DFT results

When orthorhombic SnSe (space group Pnma, #62) (under +3.38% shear between [010] and [001]) is calculated with vdW-DF2, the hole mass (harmonic mean over directions) is 0.349 m_e. In experiments on unstrained SnSe (orthorhombic, Pnma), the hole mass is 0.15 m_e (density-of-states).

When Sc$_6$In$_2$CN (space group P4/mmm, #123) is calculated with r²SCAN, the lattice constant a is 4.507 Å, the lattice constant c is 9.013 Å, the density is 4.766 g/cm³, the mean distance to the nearest neighbour is 2.434 Å, the shortest distance from C to its first shell of neighbours is 2.253 Å and the longest distance from C to its first shell of neighbours is 2.266 Å.